First-principles data

[HSE06 ΔSCF on r2SCAN+rVV10 geometries] bare w-ZnO(10-10), surface Zn atom (bonded to 3 O, and to N of the adsorbate; 0.1 Å above the adsorbate-free surface's top heavy atom; one of 2 alike) beside the adsorbed product of the step N2H4 → NHNH2* + H* (N2H4 dissociates at a bond to H), coverage 0.75 per nm² (remark: its calibration, in a metal, may not carry over; the product may have lower forms): Zn 2p3/2 core-level binding energy (CLBE, from the surface's pre-adsorption vacuum level, aligned to one measured peak) = 1026.17 eV
[r2SCAN on HSE06 geometries] alpha-aluminium oxide in R-3c, Ga–Ca defect pair (Ga_Al–Ca_Al), charge 0, spin 1/2, about C1 symmetry, nucleus: O with 4 Al at 1.86 to 1.99 Å, 2.56 Å from the atom with the most spin: oxygen-17 quadrupole coupling constant (QCC) = 1.69 MHz, atomic spin population (Voronoi partitioning) = 0.052 electrons
[optB88-vdW//rev-vdW-DF2] surface dissociation step COH* + * → CO* + H* on Hf/N-terminated HfN(100) (remark: not checked against measurements): reaction energy at infinite separation of the adsorbed species = -1.60 eV
[r2SCAN+rVV10] Si–Co–Si-terminated CoSi2(111) dosed from the pristine state to 8.2 adsorbed Br per nm², reaction HBr(g) → Br(surface) + 1/2 H2(g), 1.10 nm² cell (remark: not checked against measurements): average ΔE of reaction over the coverage range from zero to the present coverage = -1.44 eV
[RPBE//r2SCAN+rVV10] (10-14) surface of MnCl2, reaction Mn* + 2 Cl* + 2 THF(g) → Mn vacancy + MnCl2(THF)2(g) at a top Mn atom (originally bonded to 5 Cl), 1.58 nm² cell (remark: not checked against measurements): overall reaction energy per atom removed = 0.18 eV
[RPBE//rev-vdW-DF2] surface step C2H2* + O* → CHC* + OH* on the (100) face of rhodium: ETS − EIS, with the reactants adsorbed separately as the initial state = 1.29 eV
[LAK on r2SCAN geometries] β-Ga2O3:S (C2/m, [S] = 6.3×10²⁰ cm⁻³, on 1.11% of O sites), periodic array of neutral dopants, site beside 3 Ga (1 of them tetrahedral), at the undoped r2SCAN lattice, no spin-orbit coupling (remark: not checked against measurements): change in VBM energy due to doping, with the host atom cores as reference = -0.047 eV, unfolded spectral weight of the valence band maximum = 78 %, proportion of the VBM wavefunction residing on S = 4.4 %, dopant-induced CB edge shift (host-core reference) = 0.061 eV, unfolded weight at the conduction band edge Ec = 99 %, sulfur character of the conduction band edge = 0.7 %
[rev-vdW-DF2] the reaction N2H4* → NH2NH* + H* on Mo(321) precovered with 2.7 CH2CHCH2 per nm², 1.11 nm² cell (remark: this method missed its lab check on clean surfaces' barriers): ETS − E(separately adsorbed products) = 1.39 eV, difference in gas-referenced transition-state energy between the covered and clean surfaces (covered − clean) = 0.32 eV
[r2SCAN+rVV10] otherwise hydrogen-terminated diamond(110), reaction BH3(g) → BH2* + H* (dissociative adsorption) at two bonded surface atoms (bare C and bare C), 1.07 nm² cell: Bader charge of reacting B (TS) = 1.82 e, Bader charge of reacting H (TS) = -0.51 e
[HSE06] interstitial H near the interface of amorphous HfO2 on amorphous In2O3, 0.6 Å into the amorphous In2O3 from interface 1, bonded to 1 O at charge +1, bonded to 2 Hf + 1 In at charge -1 (remark: one site in one model; one charge is only metastable; its depth differs with its charge; this method missed its lab check): defect level (+1/-1) above EV of a-HfO2 = 3.56 eV, thermodynamic transition level (+1/-1), energy below the conduction band minimum of amorphous HfO2 = 2.00 eV
[ωB97X-D3(BJ)] transition state of the gas-phase ligand exchange Rh(C2H4)2(acac) + AlCl3 → Rh(C2H4)2Cl + Al(acac)Cl2, singlet path, step 1 of 2; acac: acetylacetonate: Rh-O internuclear distance for the bond broken in going from reactants to products = 2.11 Å, rhodium-oxygen bond order from Mayer analysis for the bond that the reaction breaks = 0.32, Al-Cl internuclear distance for the bond broken in going from reactants to products = 2.22 Å, aluminum-chlorine bond order from Mayer analysis for the bond that the reaction breaks = 0.79, distance between the Rh and Cl atoms that become bonded in the reaction = 2.47 Å, Rh-Cl Mayer bond order (bond formed by the reaction) = 0.45
[binary-encounter-Bethe (BEB) theory on G0W0 levels//ωB97X-D3(BJ)] gaseous TaO2F, name: fluorodioxotantalum (remark: not checked against measurements): Maxwellian electron-impact ionization rate coefficient at Te = 2 eV = 1.2e-16 m³/s, Maxwellian electron-impact ionization rate coefficient at Te = 3 eV = 1.3e-15 m³/s, Maxwellian electron-impact ionization rate coefficient at Te = 5 eV = 9.4e-15 m³/s, Maxwellian electron-impact ionization rate coefficient at Te = 10 eV = 5.4e-14 m³/s
[HSE06-D3(BJ)//r2SCAN+rVV10 with a ωB97M-V cluster correction] Si(100)-(2×1), with one H on each dimer atom, reaction Si-H* + Ta(NMe2)5 → Si-NMe2* + TaH(NMe2)4 (ligand's swap with surface hydrogen), 1.18 nm² cell (remark: not checked against measurements): Ea (from the adsorbed state) = 1.27 eV, saddle-point energy relative to the reactant asymptote = 0.34 eV, reverse barrier height measured from the adsorbed product state = 0.47 eV, overall barrier for reaction and desorption, taken as the largest uphill energy difference from any earlier to any later state = 1.27 eV
[optB86b-vdW on r2SCAN geometries] titanium mononitride (TiN) in Fm-3m, Hf diffusion by exchange with a vacancy, on Ti's site, paired with a vacancy of Ti (remark: not checked against measurements; activation energies built on it missed their lab check): 3D migration barrier = 4.65 eV, energy of the highest solute–vacancy exchange transition state above the lowest-energy solute–vacancy pair = 4.65 eV
[ωB97X-D3(BJ)] transition state of the gas-phase abstraction Ti(N(CH3)2)2Cl2 + OH → Ti(CH3NCH2)(N(CH3)2)Cl2 + H2O, doublet path: imag. freq. (abs. value) = 1469 cm-1, Ti–O bond length (additional bond between the reactants) = 2.00 Å, Mayer bond order of the additional Ti–O bond between the two reactants = 0.68, Hirshfeld fragment charge (first reactant) = 0.09 e, sum of atomic spin populations over the first reactant = 0.93
[r2SCAN on HSE06 geometries] rutile germanium oxide, vacancy–Sb defect pair (v_Ge–Sb_Ge), charge -2, spin 1/2, about C1 symmetry, nucleus: Ge with 6 O at 1.85 to 1.91 Å, 1.91 Å from the atom with the most spin (remark: the isotropic part lacks core polarization): isotropic component of the germanium-73 hyperfine tensor = 11.6 MHz, b(⁷³Ge) (hyperfine tensor with A∥ = a + 2b) = -0.25 MHz
[r²SCAN] bixbyite yttrium(III) oxide, N–Ca defect pair (N_O–Ca_Y), in its lowest form at each charge (remark: the supercell may bias an open shell's anisotropy; not checked against measurements): (dE_f/dε_∥)_min over orientations, (001) biaxial strain, tension positive, q = -1, EF = E_VBM = -66 meV/%, largest (most positive) strain derivative of the formation energy among defect orientations, (001) biaxial tension, charge state -1, Fermi level at the valence band maximum = -40 meV/%, dE_f/dε for uniaxial stress ∥ [110] (ε > 0 in tension, q = -1, EF = E_VBM, min. over orientations) = -42 meV/%, strain coefficient of the formation energy (tension positive) for uniaxial loading along [110] with free lateral relaxation, most positive over orientations, charge -1, Fermi level at EV = -11 meV/%
[r2SCAN on r2SCAN+rVV10 geometries] Si3N4(10-10) (β phase, NH2: 4.5 nm⁻², NH: 4.5 nm⁻²), O atom (bonded to Si of the surface; accepting 2 H bonds from N) of reacted O2 (split into O (on Si) and H2NO (with NH2 from the slab, with no bond to the surface)), coverage 0.76 per nm² (remark: other products may be lower; less sure, as electrons probably drifted into a level that the hole pulls down): net Bader charge of the core-ionized oxygen atom, core-hole charge included = -0.82 e, number of electrons gained by the adsorbate on core-hole formation from Bader analysis, which overestimates the charge transfer = 0.58
[rev-vdW-DF2] decomposition of AlH3(N(CH3)3)* into AlH2(N(CH3)3)* and H* on Ru(0001) with a preadsorbed O layer of 9.8 nm⁻², 1.02 nm² cell (remark: the layer rearranges into a higher form than its reference, and a lower one may exist): breaking Al-H bond distance at the TS = 2.57 Å, magnitude of the imaginary frequency at the transition state in the rigid-slab approximation = 47 cm-1, net Bader charge on the adsorbate in the activated complex = 1.08 e, zero-point vibrational energy correction to the forward reaction barrier = -0.02 eV
[PBEsol on r2SCAN geometries] Ga at an W site in a-W4N, mean over sites (remark: not checked against measurements; a learned potential made the glass; some hops end in hardly any well; sites were chosen for an easy hop of the host's atom): migration barrier into a neighboring W vacancy = 0.32 eV, ΔQ relative to W self-diffusion (ΔEm − Eb, vacancy mechanism, Eb > 0 for attraction) = -0.66 eV
[transition-state theory on RPBE//r2SCAN+rVV10] clean m-HfO2(-111), reaction TiCl4 → TiCl3* + Cl* (dissociative adsorption), 1.31 nm² cell (remark: r2SCAN+rVV10 missed its lab check on barriers): log10 of the rate constant (s⁻¹) for reaction from the adsorbed state at 100 °C = 5.1, log10 of the rate constant (s⁻¹) for reaction from the adsorbed state at 200 °C = 6.6, log10 of the rate constant (s⁻¹) for reaction from the adsorbed state at 300 °C = 7.6, log10 of the rate constant (s⁻¹) for reaction from the adsorbed state at 400 °C = 8.3
[r²SCAN] zinc-blende ZnSe in F-43m, P on Se's site, charge -1, Td symmetry, local vibrational mode: the only one, 3-fold degenerate: mode frequency (harmonic) = 372 cm-1, harmonic vibrational frequency (64-site supercell, single k-point) = 377 cm-1
[r²SCAN] TiAl3 in I4/mmm, Mn migration by the vacancy mechanism, starting from Mn on Al's site and a vacancy of Al, whose lowest pair has Mn moved to Ti's site, rich limits set by the pure elements or spontaneous vacancies, ignoring other compounds (remark: this method missed its lab check; a lower, disordered structure isn't counted; an upper bound; diffusion in real samples may be far faster): Q with thermal equilibrium vacancies (Ti-rich limit) = 2.85 eV, Q with thermal equilibrium vacancies (Al-rich limit) = 3.43 eV
[r2SCAN+rVV10] one Si atom on free-standing monolayer 1H-WS2 with one S vacancy in the upper face, at the transition state for passing through (remark: bonds of the sheet break open): guest z-position relative to the sheet's mid-plane, positive upward = -0.71 Å, net Bader charge of silicon = 1.31 e, Si magnetic moment integrated in the PAW sphere = 0.00 μB, distance d(Si–S) from the guest Si to the sheet's closest S = 2.03 Å, distance d(Si–W) from the guest Si to the sheet's closest W = 2.22 Å, maximum atomic displacement Δr_max within the membrane = 0.90 Å